DFT results

Task: estimate the r²SCAN result for orthorhombic YFe2C2 in Fddd.
Answer: mean Bader basin volume V_Bader of Y 13.6 Å^3, mean Bader basin volume V_Bader of Fe 9.9 Å^3 and mean Bader basin volume V_Bader of C 11.0 Å^3